Computed values

* a Ga dangling bond (backed by three N) near the interface of SiO2 on the polar faces of GaN, 0.7 Å into the GaN from interface 1, the Ga face, (0001), of GaN against SiO2, total charge 0, reaction: among the atoms of Ga-F + H2O, a step that breaks Ga-O, Ga-F and O-H and forms Ga-O, Ga-O and F-H: RPBE (remark: one path at one site in one model; a more direct path may be much lower; an end point may not be fully relaxed; may include a change elsewhere in the stack; not checked against measurements) forward barrier 1.34 eV